First-principles data

crystal & symmetry & system & method & remark & E$_f$ [eV atom⁻¹] \\
\hline
Cs$_2$ZnS$_2$ & Ibam & - & PET-OMAD-S (machine-learned potential) & - & -1.11 \\
Y$_3$ScGeBiTe$_2$ & Pm & - & DFT-LDA & doubtful: it includes the strain energy of another functional's geometry & -1.18 \\
Ca$_2$CrO$_3$Cl & P4/nmm & - & rVV10 & - & -2.71 \\
ordered GaTeCl$_{0.5}$Br$_{0.5}$ & P-1 & P-1 ordering, 50% unlike pairs & r2SCAN+D4 & - & -0.77 \\
Ta$_2$Cr$_3$Ru & R-3m & - & HSE06 hybrid DFT & doubtful: it includes the strain energy of another functional's geometry & 0.43 \\
ordered Cd$_{0.2}$Hg$_{0.4}$Zn$_{0.4}$S & R3m & - & LAK & doubtful: it includes the strain energy of another functional's geometry & -0.61 \\
UV$_2$ & P6/mmm & - & GGA-PBEsol & - & 0.51 \\
Hg2SnSiP4 & Aem2 & - & GGA-PBEsol & - & -0.02 \\
Mg3BN3 & P4/mmm & - & RPA@r2SCAN & doubtful: it includes the strain energy of another functional's geometry & -0.97 \\
Ir$_2$Pt$_7$ & P-31m & - & SevenNet-0 (machine-learned potential) & - & 0.04 \\
IrIn$_2$BiO$_8$ & Cmmm & - & TM & doubtful: it includes the strain energy of another functional's geometry & -1.21 \\
Zn$_8$Si & I4/mmm & - & PET-OMAD-S (machine-learned potential) & - & 0.07 \\